Crystal  Space group  Theory  Computed minimum direct energy gap [eV]
orthorhombic YAuOTe  Cmme  evGW0@PBEsol  0.736